DFT results

[r²SCAN+U] Tb2NiMnO6 (P21/c): compression modulus = 196 GPa
[r²SCAN+U] Cu1 Mg1 O7 V2 (P2/c, No. 13): compression modulus = 80 GPa